ωB97M-V/SMD//B3LYP-D4 predicts that the aqueous cleavage of the Si-N bond of Si(OSi(OH)3)(OH)2-NHSiH3 (a cluster model of nitride with silica on it) by two HF (3 additional explicit water molecules, 1 M preassociated etchant, associative pathway) (remark: this method missed its lab check; ωB97M-V's Si-N barriers are far below those from measured etch rates) has a maximum Gibbs energy rise from the reactants or any minimum to a later transition state at 25 °C of 29.8 kJ mol⁻¹ and a log10 k (Eyring, per bond, k in s⁻¹, 25 °C, 1 M preassociated etchant) of 7.6.
ωB97M-V/SMD//B3LYP-D4 predicts that H3O⁺-mediated Si–C bond hydrolysis in Si(OH)3–CH3 (low-k SiCOH cluster model) in aqueous solution (reactants plus 4 explicit H2O, etchant conc. 1 M, dissociative mechanism) (remark: this method missed its lab check; a structure keeps a stray imaginary mode; probably too high, as the hydronium must stay beside the bond) has a maximum Gibbs energy rise from the reactants or any minimum to a later transition state at 25 °C of 167.6 kJ mol⁻¹, a per-bond log10 TST rate (rate in s⁻¹) for 1 M etchant at T = 25 °C of -16.6 and a log10 of the bimolecular Eyring rate constant per bond (L mol⁻¹ s⁻¹, 25 °C, dilute limit) of -16.6.
ωB97M-V/SMD//B3LYP-D4 predicts that the Ta-N bond-breaking reaction in wet etching of an oxidized tantalum nitride surface (modeled as the cluster TaO(OH)2-NHTaO(OH)2) by aqueous OH⁻ (reactants plus 3 explicit H2O, etchant conc. 1 M, hydrolysis route) (remark: this method missed its lab check; the metal has fewer neighbors than in many solids, so may react far more easily than its film; the metal may hold too few waters; ωB97M-V's barriers on metals are below measured ones; forms with a further bridge, which can be much lower, were left out) has a maximum Gibbs energy rise from the reactants or any minimum to a later transition state at 25 °C of 41.9 kJ mol⁻¹ and a per-bond log10 TST rate (rate in s⁻¹) for 1 M etchant at T = 25 °C of 5.4.
ωB97M-V/SMD//B3LYP-D4 predicts that the aqueous cleavage of the Ta-O bond of TaO(OH)2-OTaO(OH)2 (a cluster model of Ta2O5) by H2O2 (keeping its O-O bond) (3 further explicit waters, etchant at 1 mol/L, a path on which the metal first binds the new group) (remark: this method missed its lab check; the metal has fewer neighbors than in many solids, so may react far more easily than its film; the metal may hold too few waters; ωB97M-V's barriers on metals are below measured ones; forms with a further bridge, which can be much lower, were left out) has an overall free-energy barrier ΔG‡ (25 °C, largest climb from the reactants or any earlier minimum, even an off-pathway one) of 74.6 kJ mol⁻¹ and a per-bond log10 TST rate (rate in s⁻¹) for 1 M etchant at T = 25 °C of -0.3.
LC-ωPBE-D3(BJ)/SMD//B3LYP-D4 gives the Si–O bond-breaking reaction of the OH⁻ anion with the silylated oxide or low-κ film model cluster Si(C2H5)(CH3)2-OSiH3 in water (associative pathway, 3 additional explicit waters, etchant concentration 1 mol/L) (remark: this method missed its lab check) a maximum Gibbs energy rise from the reactants or any minimum to a later transition state at 25 °C of 79.9 kJ mol⁻¹ and a per-bond log10 TST rate (rate in s⁻¹) for 1 M etchant at T = 25 °C of -1.2.
ωB97M-V/C-PCM//B3LYP-D4 predicts that the aqueous cleavage of the Si-Si bond of SiH(SiH3)(OH)-SiH3 (a cluster model of silicon) by HF with H3O⁺ (3 further explicit waters, etchant at 1 mol/L, its parts already together, an alternative to the lowest path found, associative path) (remark: this method missed its lab check) has a maximum Gibbs energy rise from the reactants or any minimum to a later transition state at 25 °C of 135.9 kJ mol⁻¹.
PBE0-D3(BJ)/SMD//B3LYP-D4 gives acid-promoted Si-C bond cleavage of Si(OH)3-C2H5 by H3O⁺ in aqueous solution, a cluster model for as-deposited and plasma-treated low-k dielectrics (reactants plus 3 explicit H2O, etchant conc. 1 M, dissociative mechanism) (remark: this method missed its lab check; probably too high, as the hydronium must stay beside the bond) a maximum Gibbs energy rise from the reactants or any minimum to a later transition state at 25 °C of 161.9 kJ mol⁻¹ and a per-bond log10 TST rate (rate in s⁻¹) for 1 M etchant at T = 25 °C of -15.6.
ωB97M-V/SMD//B3LYP-D4 predicts that the aqueous oxidation of the Si-H bond of SiH2(GeH3)-H (a SiGe cluster model) by H2O2 with HF (3 extra explicit water molecules, etchant 1 M with components pre-complexed, non-lowest alternative, concerted one-step oxidation) (remark: this method missed its lab check; probably too high, as this functional overestimates saddles with a long O-O bond) has a maximum Gibbs energy rise from the reactants or any minimum to a later transition state at 25 °C of 165.0 kJ mol⁻¹.